Simulation summary

a-SiO2 with an OH site density of 4.1 sites/nm², reaction CHO2* + H2 → HCOOH + H* at a full inhibitor layer of HCOOH (bound by HCOOH + OH* → CHO2* + H2O; 4.1 per nm²), lateral cell area: 1.45 nm²; r2SCAN+rVV10 (remark: this method missed its lab check on layers' densities and losses; one patch of a glass that a learned potential made; the slab has a lower form); activation energy from the adsorbed state 1.06 eV; transition-state energy referenced to the reactants at infinite separation 0.99 eV; ΔE_rxn (separated reactants → adsorbed products) 0.46 eV; reaction energy to the fully separated products, referenced to the separated reactants 0.97 eV; reaction energy for desorption of the gaseous product 0.51 eV